PBE+D3(BJ) predicts that a nanosheet of 2H-TaS2 (4 layers) has an energy of cleavage of 0.59 J m-2.

HSE06@PBE gives a nanosheet of NbS2Cl2 (#12) (1 layer) an E_vac − E_CBM of 3.44 eV.

MACE-MPA-0 (machine-learned potential) predicts that Y2Sc3N5 (#71) has a bulk modulus K of 187 GPa.

PBE+D3(BJ) gives a sheet of Nb4FeSe8 (C2/m) (1 layer) a mean nearest-neighbour distance of 2.500 Å, a thickness between the outermost atoms of 9.393 Å, a lattice parameter along the a axis of 3.430 Å and a b lattice parameter of 5.911 Å.